Calculated properties

NaYbP$_2$S$_6$ [P$\bar{1}$, triclinic] was studied in DFT (r2SCAN), where its elastic stiffness constant C$_{24}$ equals -4.5 GPa, its elastic stiffness constant C$_{25}$ equals 0.6 GPa, its elastic stiffness constant C$_{26}$ equals -1.8 GPa, its elastic stiffness constant C$_{34}$ equals -7.3 GPa, its elastic stiffness constant C$_{35}$ equals -0.9 GPa and its elastic stiffness constant C$_{36}$ equals 0.0 GPa.
Sc$_7$Sn$_3$C$_2$ [Cmmm, orthorhombic] was studied in DFT (r2SCAN), where its elastic stiffness constant C$_{11}$ equals 209 GPa, its elastic stiffness constant C$_{12}$ equals 41.5 GPa, its elastic stiffness constant C$_{13}$ equals 42.2 GPa, its elastic stiffness constant C$_{22}$ equals 149 GPa, its elastic stiffness constant C$_{23}$ equals 35.5 GPa and its elastic stiffness constant C$_{33}$ equals 223 GPa.
TiNiPd [C2/m, monoclinic] was studied in DFT (r2SCAN), where its elastic stiffness constant C$_{44}$ equals 90.6 GPa, its elastic stiffness constant C$_{55}$ equals 59.0 GPa, its elastic stiffness constant C$_{66}$ equals 64.1 GPa, its elastic stiffness constant C$_{15}$ equals -13.4 GPa, its elastic stiffness constant C$_{25}$ equals -8.0 GPa and its elastic stiffness constant C$_{35}$ equals 17.4 GPa.
Within r2SCAN+rVV10, ZnAu$_2$(CN)$_8$·8H$_2$O [P$\bar{1}$, triclinic] is found to have an elastic stiffness constant C$_{11}$ of 20.6 GPa, an elastic stiffness constant C$_{12}$ of 12.9 GPa, an elastic stiffness constant C$_{13}$ of 16.8 GPa, an elastic stiffness constant C$_{22}$ of 25.0 GPa, an elastic stiffness constant C$_{23}$ of 18.5 GPa and an elastic stiffness constant C$_{33}$ of 64.9 GPa.
Ag$_2$CdSiSe$_2$S$_2$ [Fmm2, orthorhombic] was studied in DFT (r2SCAN), where its elastic stiffness constant C$_{11}$ equals 81.3 GPa, its elastic stiffness constant C$_{12}$ equals 39.3 GPa, its elastic stiffness constant C$_{13}$ equals 48.8 GPa, its elastic stiffness constant C$_{22}$ equals 91.8 GPa, its elastic stiffness constant C$_{23}$ equals 51.8 GPa and its elastic stiffness constant C$_{33}$ equals 73.5 GPa.
Ca$_4$PdAg [P4/mcc, tetragonal] was studied in DFT (r2SCAN), where its elastic stiffness constant C$_{11}$ equals 61.5 GPa, its elastic stiffness constant C$_{12}$ equals 25.0 GPa, its elastic stiffness constant C$_{13}$ equals 18.9 GPa, its elastic stiffness constant C$_{33}$ equals 53.9 GPa, its elastic stiffness constant C$_{44}$ equals 10.3 GPa and its elastic stiffness constant C$_{66}$ equals 18.1 GPa.
Within r2SCAN+U, RbCrP2O7 [P21/c] is found to have an elastic stiffness constant C$_{11}$ of 103 GPa, an elastic stiffness constant C$_{12}$ of 42.9 GPa, an elastic stiffness constant C$_{13}$ of 29.8 GPa, an elastic stiffness constant C$_{22}$ of 136 GPa, an elastic stiffness constant C$_{23}$ of 28.2 GPa and an elastic stiffness constant C$_{33}$ of 173 GPa.
LaAgAs [P63/mmc] was studied in DFT (r2SCAN), where its elastic stiffness constant C$_{11}$ equals 152 GPa, its elastic stiffness constant C$_{12}$ equals 65.3 GPa, its elastic stiffness constant C$_{13}$ equals 54.7 GPa, its elastic stiffness constant C$_{33}$ equals 91.2 GPa and its elastic stiffness constant C$_{44}$ equals 41.1 GPa.
Pt$_4$Cu$_5$Al [P$\bar{1}$, triclinic] was studied in DFT (r2SCAN), where its elastic stiffness constant C$_{11}$ equals 315 GPa, its elastic stiffness constant C$_{12}$ equals 139 GPa, its elastic stiffness constant C$_{13}$ equals 158 GPa, its elastic stiffness constant C$_{22}$ equals 308 GPa, its elastic stiffness constant C$_{23}$ equals 155 GPa and its elastic stiffness constant C$_{33}$ equals 308 GPa.
Ag6BiF12 [P-1] was studied in DFT (r2SCAN), where its elastic stiffness constant C$_{44}$ equals 8.4 GPa, its elastic stiffness constant C$_{55}$ equals 9.0 GPa, its elastic stiffness constant C$_{66}$ equals 13.3 GPa, its elastic stiffness constant C$_{14}$ equals -2.6 GPa, its elastic stiffness constant C$_{15}$ equals 3.9 GPa and its elastic stiffness constant C$_{16}$ equals 2.0 GPa.
Within DFT (r2SCAN), Nb2WSi6 [C222] is found to have an elastic stiffness constant C$_{11}$ of 401 GPa, an elastic stiffness constant C$_{12}$ of 78.7 GPa, an elastic stiffness constant C$_{13}$ of 95.5 GPa, an elastic stiffness constant C$_{22}$ of 368 GPa, an elastic stiffness constant C$_{23}$ of 109 GPa and an elastic stiffness constant C$_{33}$ of 478 GPa.
Within DFT (r2SCAN), Mg16ZrAl12 [R3m] is found to have an elastic stiffness constant C$_{11}$ of 91.7 GPa, an elastic stiffness constant C$_{12}$ of 38.4 GPa, an elastic stiffness constant C$_{13}$ of 41.2 GPa, an elastic stiffness constant C$_{33}$ of 100 GPa, an elastic stiffness constant C$_{44}$ of 36.4 GPa and an elastic stiffness constant C$_{14}$ of -7.0 GPa.